According to r2SCAN, monoclinic K₂SnSeTe (space group P2₁/m) has an electron effective mass of 0.36 m_e.
According to r2SCAN, tetragonal Ag₂CuVTe₄ (space group P4̄2m) (remark: doubtful) has an electron effective mass of 2.79 m_e.
According to PBEsol, tetragonal MgBe₄SSe₄ (space group I4̄m2) (remark: doubtful) has an electron effective mass of 0.39 m_e.
According to LDA, tetragonal AgCuZnGeS₄ (space group I4̄) has an electron effective mass of 0.09 m_e.
According to r2SCAN, rhombohedral Sr₂AsBr (space group R3̄m) has an electron effective mass of 0.44 m_e.
At the LDA level, MgCdSn2P4 (space group I-4) shows an electron effective mass of 0.09 m_e.
According to LDA, trigonal NaLiNb₂S₄ (space group P3̄m1) has an electron effective mass of 0.55 m_e.
According to LDA (VWN), Na4AuBr3 (space group Cmmm) has an electron effective mass of 0.35 m_e.
According to BEEF-vdW, monoclinic Na₃Ag₂AuCl₆ (space group C2/m) has an electron effective mass of 0.60 m_e.
According to HSE06, orthorhombic PbHg₂ZnTe₄ (space group Pmm2) has an electron effective mass of 0.18 m_e.
At the HSE06 level, rhombohedral LiZnAs (space group R3̄m) shows an electron effective mass of 0.12 m_e.
At the MS2 level, Co2Ir2Sb4TeSe3 (space group P1) shows an electron effective mass of 1.23 m_e.
At the WC level, hexagonal RbY₂InS₄ (space group P6̄m2) (remark: doubtful) shows an electron effective mass of 0.77 m_e.
At the r2SCAN level, Ba4Sr2Te3S3 (space group Cm) (remark: doubtful) shows an electron effective mass of 0.41 m_e.
At the r2SCAN level, monoclinic ScInNb₂O₈ (space group P2) shows an electron effective mass of 1.94 m_e.
According to HSE06, tetragonal Rb₂Sc₂F₄BrCl₃ (space group I4mm) (remark: doubtful) has an electron effective mass of 1.64 m_e.